Simulation summary

InAlAs2 (P3m1); PBE; density 4.584 g/cm³; mean distance to the nearest neighbour 2.532 Å; lattice constant a 4.199 Å; lattice constant c 6.920 Å; mean distance from the In site to its 4 nearest neighbours 2.637 Å
LiPt2Sn (Fm-3m); r²SCAN; density 13.70 g/cm³; mean distance to the nearest neighbour 2.728 Å; lattice constant a 6.301 Å; mean distance from the Pt site to its 8 nearest neighbours 2.728 Å